First-principles data

gaseous Te(SiH3)2, name: bis(silyl)tellurium
functional: binary-encounter-Bethe (BEB) theory on Hartree-Fock orbitals with an ωB97M-V threshold
remark: not checked against measurements
peak total electron-impact ionization cross section: 14.1 Å²
electron energy at the peak of the ionization cross section: 56 eV

gaseous GaH(OiPr), name: hydrido(isopropoxo)gallium
functional: binary-encounter-Bethe (BEB) theory on Hartree-Fock orbitals with an ωB97M-V threshold
remark: not checked against measurements
peak total electron-impact ionization cross section: 12.7 Å²
electron energy at the peak of the ionization cross section: 78 eV

gaseous SnMeCl, name: chloro(methyl)tin
functional: binary-encounter-Bethe (BEB) theory on Hartree-Fock orbitals with an ωB97M-V threshold
remark: not checked against measurements
peak total electron-impact ionization cross section: 10.6 Å²
electron energy at the peak of the ionization cross section: 62 eV

gaseous CoF3, name: cobalt trifluoride
functional: binary-encounter-Bethe (BEB) theory on Hartree-Fock orbitals with an ωB97M-V threshold
remark: not checked against measurements; Hartree-Fock's electronic state may differ from DFT's
peak total electron-impact ionization cross section: 5.38 Å²
electron energy at the peak of the ionization cross section: 130 eV

gaseous AlH2I, name: dihydridoiodoaluminium
functional: binary-encounter-Bethe (BEB) theory on Hartree-Fock orbitals with an ωB97M-V threshold
remark: not checked against measurements
peak total electron-impact ionization cross section: 9.31 Å²
electron energy at the peak of the ionization cross section: 53 eV

gaseous CHF2CH2, name: 2,2-difluoroethyl radical
functional: binary-encounter-Bethe (BEB) theory on Hartree-Fock orbitals with an ωB97M-V threshold
peak total electron-impact ionization cross section: 6.10 Å²

gaseous In(OSiH3), name: (siloxo)indium
functional: binary-encounter-Bethe (BEB) theory on Hartree-Fock orbitals with an ωB97M-V threshold
remark: not checked against measurements
peak total electron-impact ionization cross section: 9.44 Å²
electron energy at the peak of the ionization cross section: 74 eV

gaseous TeMe(NCO), name: (isocyanato)(methyl)tellurium
functional: binary-encounter-Bethe (BEB) theory on Hartree-Fock orbitals with an ωB97M-V threshold
remark: not checked against measurements
peak total electron-impact ionization cross section: 11.6 Å²
electron energy at the peak of the ionization cross section: 73 eV

gaseous ReH2, name: rhenium dihydride
functional: binary-encounter-Bethe (BEB) theory on Hartree-Fock orbitals with an ωB97M-V threshold
remark: not checked against measurements; Hartree-Fock's electronic state may differ from DFT's; a ground state's spin is unsure
peak total electron-impact ionization cross section: 6.43 Å²
electron energy at the peak of the ionization cross section: 64 eV

gaseous IrCl(CO)3, name: tricarbonylchloroiridium
functional: binary-encounter-Bethe (BEB) theory on Hartree-Fock orbitals with an ωB97M-V threshold
remark: not checked against measurements; Hartree-Fock's electronic state may differ from DFT's
peak total electron-impact ionization cross section: 15.8 Å²
electron energy at the peak of the ionization cross section: 85 eV

gaseous BCl2(OiPr), name: dichloro(isopropoxy)borane
functional: binary-encounter-Bethe (BEB) theory on Hartree-Fock orbitals with an ωB97M-V threshold
remark: not checked against measurements
peak total electron-impact ionization cross section: 16.2 Å²
electron energy at the peak of the ionization cross section: 78 eV

gaseous HfCp2(OH)2, name: bis(cyclopentadienyl)dihydroxohafnium
functional: binary-encounter-Bethe (BEB) theory on Hartree-Fock orbitals with an ωB97M-V threshold
remark: not checked against measurements; Hartree-Fock's electronic state may differ from DFT's
peak total electron-impact ionization cross section: 28.3 Å²
electron energy at the peak of the ionization cross section: 78 eV

gaseous dmbd, name: 2,3-dimethyl-1,3-butadiene
functional: binary-encounter-Bethe (BEB) theory on Hartree-Fock orbitals with an ωB97M-V threshold
peak total electron-impact ionization cross section: 14.6 Å²

gaseous GeH2Br, name: bromogermyl radical
functional: binary-encounter-Bethe (BEB) theory on Hartree-Fock orbitals with an ωB97M-V threshold
remark: not checked against measurements
peak total electron-impact ionization cross section: 8.47 Å²
electron energy at the peak of the ionization cross section: 58 eV

gaseous TiHCl2, name: dichlorohydridotitanium
functional: binary-encounter-Bethe (BEB) theory on Hartree-Fock orbitals with an ωB97M-V threshold
remark: not checked against measurements; Hartree-Fock's electronic state may differ from DFT's
peak total electron-impact ionization cross section: 9.80 Å²
electron energy at the peak of the ionization cross section: 72 eV

gaseous ZrMeF3, name: trifluoro(methyl)zirconium
functional: binary-encounter-Bethe (BEB) theory on Hartree-Fock orbitals with an ωB97M-V threshold
remark: not checked against measurements; Hartree-Fock's electronic state may differ from DFT's
peak total electron-impact ionization cross section: 8.96 Å²
electron energy at the peak of the ionization cross section: 101 eV